First-principles data

amorphous CaMgSi2O6, reaction Mg-O + NH3 → Mg-NH2 + H-O of one molecule with one Mg-O bond, at one 1.96 Å bond picked as typical, with the attacked Mg bonded to 4 O, and the leaving O to 1 Si, 1 Mg and 1 Ca at angles of 104° and 127° to the bond, at the transition state / r²SCAN+rVV10 (remark: a learned potential made the glass; other bonds change too; the attacked bond doesn't fully break) / net atomic charge on the attacked Mg (Bader): 1.69 e / partial charge (Bader) on the leaving O: -1.48 e / Bader charge on the N atom of the molecule: -1.56 e / net Bader charge on the transferring H: 0.62 e
amorphous MgSiO3, reaction Mg-O + H2 → Mg-H + H-O of one molecule with one Mg-O bond, at one 2.21 Å bond picked as typical, with the attacked Mg bonded to 5 O, and the leaving O to 2 Si and 1 Mg at angles of 90° and 120° to the bond, at the transition state / r²SCAN+rVV10 (remark: a learned potential made the glass; other bonds change too; the highest of 2 saddles) / net atomic charge on the attacked Mg (Bader): 1.64 e / partial charge (Bader) on the leaving O: -1.54 e / Bader charge of the molecule-derived attacking H: -0.69 e / net Bader charge on the transferring H: 0.67 e